HfVO4(110) surface in I4_1md, tetragonal, 7.1 Å thick layer
functional: DFT-PBE
largest spin moment on one atom: 1.287 μB

Hf2W2N5 in C2/m, (010) surface, 8.5 Å film
functional: rev-vdW-DF2
remark: doubtful: it includes the strain energy of another functional's geometry
surface energy: 1.68 J/m2

LiYGa4 in P-6m2, hexagonal
functional: DFT-PBE
calculated band gap: 0.00 eV

HfTaN2(11-20) surface in P-6m2, hexagonal, 6.0 Å thick layer
functional: DFT-r2SCAN
work function: 4.11 eV

ordered Hg0.5Zn0.5S0.75Se0.25 in P3m1, trigonal, neutral S monovacancy (next to 1 Hg and 3 Zn), periodic cell with 32 atoms
functional: HSEsol
calculated widest gap near the Fermi level: 0.938 eV
calculated gap between filled and empty levels: 0.938 eV

In3AsSb2 in P-3m1, trigonal, neutral antisite As on the In sublattice (next to 6 Sb), periodic cell with 24 atoms
functional: DFT-PBEsol
density of states within about 0.4 eV of the Fermi level: 0.483 states/eV per atom

pyrite CuS2, Cl substituting for S, 1 out of 16
functional: DFT-PBEsol
lattice constant a: 5.738 Å
mean distance from the doped site to its nearest neighbour: 2.136 Å
change in volume per atom: 0.936 %

D023 ZrAl3(100) surface, 6.0 Å thick layer
functional: DFT-PBEsol
mean distance to the nearest neighbour: 2.819 Å
distance between the film's outermost nuclei: 4.177 Å
shortest distance between two atoms: 2.786 Å

In4Te3 in R-3m, neutral In-on-Te antisite (site 2 of 2), 28-atom cell, Te-rich
functional: DFT-r2SCAN
defect formation energy: 1.55 eV

K2MnS2 in Ibam, As substituting for S, 25% As
functional: DFT-PBE
remark: not the ground state
net spin moment of the cell: 9 μB
largest spin moment on one atom: 3.774 μB

Cd3SeTe2 in C2, monoclinic, neutral Se monovacancy, 24-atom cell, chemical potentials of the pure elements
functional: PET-OMat-S (machine-learned potential)
defect formation energy: 2.01 eV

ordered W0.75Mo0.25 in R-3m, rhombohedral
functional: MACE-MPA-0 (machine-learned potential)
energy of formation: 0.00 eV/atom

PbSnSTe in R3m, rhombohedral
functional: PW91
calculated widest gap near the Fermi level: 0.301 eV
calculated gap between filled and empty levels: 0.301 eV

ZrTaC2 in R-3m, rhombohedral, neutral Zr monovacancy, periodic cell with 28 atoms
functional: DFT-PBE
density of states within about 0.4 eV of the Fermi level: 0.225 states/eV per atom

FePd in R-3m, neutral Fe vacancy, 32-atom cell
functional: DFT-PBE
mean outward shift of the defect site's first shell of neighbours: 0.000 Å
largest shift of a host atom: 0.056 Å

ZrSiS in P4/nmm, tetragonal, neutral interstitial S, biaxial ε∥ = -2.4% on (001), 24 atoms/cell
functional: DFT-PBEsol
largest shift of a host atom: 1.703 Å